Simulation summary

At the rVV10 level, PtPdTe4 (#14) shows a shear modulus (Hill average) of 25.06 GPa, a Young's modulus (Hill average) of 67.91 GPa and a Poisson's ratio (Hill average) of 0.355.
At the BEEF-vdW level, CaSnS2 (#123) ((001) in-plane biaxial strain of +3%) shows a volume of 26.0 Å³ per atom.
At the HSE06 hybrid DFT level, Sr2Mg2HfScAu4 (C222) shows a lowest optical phonon at the zone centre (negative if imaginary) of 52.90 cm⁻¹.
At the SevenNet-0 (machine-learned potential) level, Li2InRhO4 (P2/m) shows a shear modulus (Hill average) of 31.66 GPa, a Young's modulus (Hill average) of 86.17 GPa, a Poisson's ratio (Hill average) of 0.361, a longitudinal speed of sound in a polycrystal of 5.005 km/s, a transverse speed of sound in a polycrystal of 2.335 km/s and an elastic Debye temperature of 356.7 K.
According to r2SCAN meta-GGA, Ba2Sc2O5 (#123) (pressure: 3 GPa) has a volume of 15.3 Å³ per atom.
According to DFT-LDA, In5GaAs2P2Sb2 (#5) has a formation energy of -0.16 eV per atom.
At the MACE-MPA-0+D3(BJ) (machine-learned potential) level, Hf2ZrS3Se3 (#156) (pressure: 0.5 GPa) shows a volume of 22.7 Å³ per atom.
At the DFT (PBEsol) level, Mg3HgS3Se (Cm) shows a transverse speed of sound in a polycrystal of 2.038 km/s and an elastic Debye temperature of 236.9 K.
At the DD-PBE0 level, ordered CdS0.5Te0.5 (#31) (pressure: 2 GPa) shows a computed band gap of 1.34 eV.
At the WC level, Na4BaBi2 (#166) (remark: doubtful: the gap is so narrow that the bands may be crossed or inverted) shows a computed smallest direct gap of 0.133 eV.
At the PET-OMat-S (machine-learned potential) level, ZnHfN2 (#166) shows a shear modulus (Hill average) of 60.31 GPa, a Young's modulus (Hill average) of 161.1 GPa, an elastic constant C11 of 285.8 GPa, an elastic constant C12 of 64.91 GPa, an elastic constant C13 of 88.04 GPa and an elastic constant C33 of 457.9 GPa.
According to MN15, HfGeO4 (#141) has a computed band gap of 8.23 eV.
At the PET-OMat-S (machine-learned potential) level, MoRuIrO6 (#156) shows a volume of 10.0 Å³ per atom.
At the SOGGA level, CaAu2Al (#194) shows a density of states within about 0.2 eV of the Fermi level of 0.372 states/eV per atom.
According to HSE06 hybrid DFT, Zr2In2N (#166) has a volume of 19.1 Å³ per atom.
At the HSE06 hybrid DFT level, Li2MgSnSe2Te2 (#5) shows a mean electron effective mass of 0.24 electron masses.
According to r2SCAN meta-GGA, BaNbP2O8 (#12) (remark: doubtful: a missing or small moment may come from starting with too little spin, or none) has a density of states within about 0.4 eV of the Fermi level of 0.432 states/eV per atom.
According to HSE06 hybrid DFT, Na6S2Se (#139) has a computed smallest direct gap of 3.292 eV.
At the r2SCAN meta-GGA level, MgB2Se2S2 (#8) (remark: doubtful) shows a hole mass (harmonic mean over directions) of 0.629 m_e.
According to PET-MAD-S 1.6 (machine-learned potential), La2Y2PSbBi2 (#10) ((100) in-plane biaxial strain of +1.2%) (remark: without LO-TO splitting) has a highest zone-center phonon frequency of 208 cm⁻¹.
According to r2SCAN meta-GGA, SrCaTi2N4 (P4mm) has a lowest optical phonon at the zone centre (negative if imaginary) of 114.0 cm⁻¹.
According to TPSSh, Ba2AgP (R-3m) has a volume of 39.1 Å³ per atom.
According to SevenNet-l3i5 (machine-learned potential), Nb8Ir (I4/mmm) has a bulk modulus of 199 GPa.
At the HSE06 hybrid DFT level, HfCo2Ga (#225) (remark: doubtful) shows a volume of 14.7 Å³ per atom.
At the r2SCAN meta-GGA level, TiVGe2Si2 (#5) (in the TiNbGe2Si2 lattice) shows a computed band gap of 0.00 eV.
At the DFT (PBEsol) level, CoCu3 (#166) shows a volume of 11.1 Å³ per atom.
According to DFT-LDA, BaSrPt2O6 (#38) has a mean electron effective mass of 1.47 electron masses.
At the HSE06 hybrid DFT level, TiTaSb (#139) ([001], [110] shear strain component = +5.4%) shows a lowest optical phonon at the zone centre (negative if imaginary) of 96.91 cm⁻¹.
According to PET-OMat-S (machine-learned potential), CaAg3Ga (#107) has an elastic constant C44 of 18.16 GPa and a Poisson's ratio (Hill average) of 0.435.
At the r2SCAN meta-GGA level, Ca2CN2Cl2 (#12) shows a lowest optical phonon at the zone centre (negative if imaginary) of 122.9 cm⁻¹, a mean lattice thermal conductivity at 300 K of 4.463 W/(m K) and a mean lattice thermal conductivity at 300 K with a single isotope of each element of 4.540 W/(m K).
According to MEAM (force field), beta-NiMn (+0.8% axial strain in the [110] direction) (remark: without LO-TO splitting) has a highest zone-center phonon frequency of 325 cm⁻¹.
According to DFT-LDA, ordered V3Sn0.5Ge0.5 (#200) has a density of states within about 0.4 eV of the Fermi level of 1.343 states/eV per atom.